DFT results

| Crystal | Symmetry | Method | Energy of the dominant peak in the electron energy-loss spectrum from time-dependent DFT [eV] |
|---|---|---|---|
| LiHCl2 | Pnnm | time-dependent LDA | 20.5 |
| Cl6CrLi2 | P-31m | time-dependent LDA | 23.2 |